When Ru substituting for Zr (8-fold site) in Mn5Si3-type Zr5Si3 (P63/mcm) (5% Ru) is calculated with r2SCAN, the density of states within about 0.4 eV of the Fermi energy is 0.549 states/eV per atom.
When Mn1 Se6 Ti2 (C2/m) is calculated with HSE06, the density of states within about 0.4 eV of the Fermi energy is 0.161 states/eV per atom, the spin polarization ratio near the Fermi energy is 65.81 % and the maximum site-projected spin moment is 3.674 μ_B.
We ran vdW-DF on C1 Ge1 Nb3 (Cmcm) and found that its density of states within about 0.4 eV of the Fermi energy is 0.447 states/eV per atom.
When Ta-site Ru in beta-Ta2N (1 in 18) is calculated with TM, the density of states within about 0.4 eV of the Fermi energy is 0.422 states/eV per atom.
When Nb3 Se8 Ta1 (R3m) is calculated with rev-vdW-DF2 (remark: doubtful: the cells may differ in a second way, such as a distortion that only some of them made, so their differences needn't come from the stated change), the density of states within about 0.4 eV of the Fermi energy is 0.710 states/eV per atom and the ΔH_mix relative to TaSe2 (R3m) and NbSe2 (R3m) is -1.382 meV/atom.
We ran r²SCAN+D3(BJ)+SOC on S substituting for C (next to 2 Hf and 4 Ta) in HfTa4C5 (I4/m) (1 in 15) and found that its density of states within about 0.4 eV of the Fermi energy is 0.307 states/eV per atom.
When the (11-20) surface of ScS (P63/mmc) (7.2 Å film) is calculated with PBEsol, the density of states within about 0.4 eV of the Fermi energy is 0.677 states/eV per atom.
When S7 Se1 Ta1 W3 (Cm) is calculated with rVV10, the density of states within about 0.4 eV of the Fermi energy is 0.290 states/eV per atom.
When Ga1 La1 (C2/c) is calculated with r2SCAN, the density of states within about 0.4 eV of the Fermi energy is 0.880 states/eV per atom.
We ran rVV10 on Ti-site In (site 1 of 2) in Nb1 S8 Sn1 Ti2 (C2) (1 in 8) and found that its density of states within about 0.4 eV of the Fermi energy is 0.250 states/eV per atom.
We ran r2SCAN on Sn3Si11C2 (P3m1) and found that its density of states within about 0.4 eV of the Fermi energy is 0.112 states/eV per atom.
When In3 Mg1 Sr4 (R-3m) is calculated with HSE06, the density of states within about 0.4 eV of the Fermi energy is 0.507 states/eV per atom.